{"compound": "atomic bromine adsorbed on molybdenum (110)", "method": "detailed balance with unit sticking on optB88-vdW//rev-vdW-DF2", "remark": "the same calculation in rev-vdW-DF2 missed its lab check on binding energies", "log10 of the desorption rate constant in s⁻¹ (200 °C)": -28.0, "log10 of the desorption rate constant in s⁻¹ (300 °C)": -20.7, "log10 of the desorption rate constant in s⁻¹ (400 °C)": -15.5}